At the DD-r2SCAN level, a defect pair of substitutional aluminum and substitutional aluminum in diamond cubic silicon (Fd-3m, #227) (most stable configuration of each charge state) shows a defect relaxation volume for q = 0 of 12.0 Å^3, a strain derivative of the formation energy in charge state 0 under tensile biaxial strain in the (001) plane of -94 meV/%, a rate of change of the formation energy with uniaxial-stress tensile strain along [110], q = 0, lowest value over orientations of -91 meV/% and a strain derivative of the defect formation energy for uniaxial stress along [110] (tensile strain positive), charge state 0, maximum over defect orientations of 3 meV/%.
According to DD-r2SCAN, a defect pair of a carbon-for-oxygen substitution and a silicon-for-hafnium substitution in m-hafnium oxide (most stable configuration of each charge state) (remark: not checked against measurements) has an Ω_rel for q = +3 with EF at the valence-band maximum of -0.9 Å^3 and a relaxation volume in charge state +3 with the Fermi level at the conduction band minimum of 2.8 Å^3.
At the r²SCAN level, Ru on Al's site in α-Al2O3 (R-3c) (in its lowest form at each charge) (remark: not checked against measurements) shows a defect relaxation volume for q = 0 of 6.6 Å^3.
At the HSE06 level, a defect pair of a magnesium-for-aluminum substitution and a vacancy on the nitrogen sublattice in wurtzite aluminum nitride (most stable configuration of each charge state) (remark: not checked against measurements) shows an Ω_rel for q = +1 with EF at the valence-band maximum of 6.7 Å^3, a relaxation volume in charge state +1 with the Fermi level at the conduction band minimum of 13.7 Å^3, a dE_f/dε_∥ ((001) biaxial strain, tension positive, charge state +1, EF = E_VBM) of -60 meV/%, a strain derivative of the defect formation energy for uniaxial stress along [100] (tensile strain positive), charge state +1, EF at the VBM, minimum over defect orientations of -27 meV/% and a max. dE_f/dε over orientations (uniaxial stress ∥ [100], tensile ε > 0, q = +1, EF = E_VBM) of -18 meV/%.
At the r²SCAN level, a carbon divacancy in β-silicon carbide (most stable configuration of each charge state) (remark: not checked against measurements) shows a defect relaxation volume for q = 0 of -1.8 Å^3, a (dE_f/dε_∥)_min over orientations, (001) biaxial strain, tension positive, q = 0 of -41 meV/%, a max. slope of formation energy vs. (001) biaxial tensile strain across orientational variants of the defect, charge 0 of 71 meV/%, a rate of change of the formation energy with uniaxial-stress tensile strain along [110], q = 0, lowest value over orientations of -91 meV/% and a strain derivative of the defect formation energy for uniaxial stress along [110] (tensile strain positive), charge state 0, maximum over defect orientations of 167 meV/%.
At the HSE06 level, fluorine in an interstitial position in alpha-quartz silica (P3221, #154) (most stable configuration of each charge state) (remark: not checked against measurements) shows an Ω_rel for q = -1 with EF at the valence-band maximum of 29.5 Å^3, a relaxation volume in charge state -1 with the Fermi level at the conduction band minimum of 12.7 Å^3, a dE_f/dε_∥ ((001) biaxial strain, tension positive, charge state -1, EF = E_VBM) of -112 meV/%, a strain derivative of the defect formation energy for uniaxial stress along [100] (tensile strain positive), charge state -1, EF at the VBM, minimum over defect orientations of -102 meV/% and a max. dE_f/dε over orientations (uniaxial stress ∥ [100], tensile ε > 0, q = -1, EF = E_VBM) of -25 meV/%.
At the HSE06 level, a germanium-for-zinc substitution in wurtzite zinc oxide (most stable configuration of each charge state) (remark: not checked against measurements) shows an Ω_rel for q = +2 with EF at the valence-band maximum of 5.7 Å^3, a relaxation volume in charge state +2 with the Fermi level at the conduction band minimum of 10.9 Å^3, a dE_f/dε_∥ ((001) biaxial strain, tension positive, charge state +2, EF = E_VBM) of -85 meV/% and a strain coefficient of the formation energy for uniaxial stress along [100], tension positive, charge state q = +2, EF = VBM of -24 meV/%.
According to PBEsol, Be on Ga's site next to a vacancy of Ga in beta-Ga2O3 (C2/m) (in the lowest form on its migration path) (remark: the pair may not be bound; a rival form or path lies close; not checked against measurements) has an Ω_rel for q = -4 with EF at the valence-band maximum of -1.7 Å^3 and a relaxation volume in charge state -4 with the Fermi level at the conduction band minimum of -30.9 Å^3.